Sn₃Sb₂As (110) surface in I4/mmm, 12.0 Å thick layer
functional: r²SCAN
work function φ: 4.62 eV

Ti₄AuC₂Sb (112̄0) surface in P6̄m2, 6.2 Å thick layer
functional: HSE06
DOS near E_F (about ±0.2 eV): 0.458 states/eV per atom

La₃AlO in Pm3̄m
functional: HSE06
DOS near E_F (about ±0.4 eV): 0.494 states/eV per atom

Sr₃TiAl₂O₉ in P3̄m1, neutral O vacancy defect (next to 2 Al), 45-atom supercell, elemental reference states
functional: PBEsol
E_form: -0.04 eV

Y₃Ir₇B₂ in C2/m, neutral Y vacancy defect (20-fold site), simulation box of 36 atoms
functional: HSE06
DOS near E_F (about ±0.4 eV): 0.590 states/eV per atom

Hf₃MoRu₂ (110) surface in P4/mmm, 6.8 Å thick layer
functional: HSE06
work function φ: 4.42 eV

BaAs₂Te₂Se₆ (110) surface in P1̄, 13.0 Å thick layer
functional: HSEsol
ionisation energy: 5.30 eV

Sc₂CuGa₂ (010) surface in C2/m, 6.2 Å thick layer
functional: HSE06
calculated band gap: 0.00 eV

Cs₂PdTeO₆ in P3̄m1
functional: vdW-DF2
remark: doubtful: it includes the strain energy of another functional's geometry
formation enthalpy: -1.22 eV per atom

CsCl-type PdAl, Ga substitutional on Al, 1/16 substitution
functional: HSE06
DOS near E_F (about ±0.4 eV): 0.283 states/eV per atom

KLi₂As (100) surface in Pmmn, 8.9 Å thick layer
functional: HSE06
surface energy: 0.57 J m⁻²

YAgSe₂ (100) surface in P4̄2₁m, 9.9 Å thick layer
functional: PBEsol
surface energy: 0.60 J m⁻²

Sc4Ge3 in I-43d
functional: HISS
Poisson's ratio (Voigt–Reuss–Hill average): 0.229

ZrTeS₄ in P2/m, 2D slab, layer number N = 1
functional: rVV10
electron affinity χ: 4.98 eV

FrPbSb (010) surface in C2/m, 9.2 Å thick layer
functional: HSE06
calculated band gap: 0.17 eV

Au2Cu8Si in C2/m
functional: PBEsol
volume: 12.5 Å^3/atom